DFT results

Y₂ScC₄S (Immm, No. 71) by r2SCAN → magnetic moment per atom 0.00 μB per atom
Sr₂InTaO₆ (I4/m, No. 87) by r2SCANh → magnetic moment per atom 0.00 μB per atom
elpasolite Cs₂NaLuBr₆ by r2SCAN → magnetic moment per atom 0.00 μB per atom
Cs2Au3S2Cl (R-3m) by PBE → magnetic moment per atom 0.00 μB per atom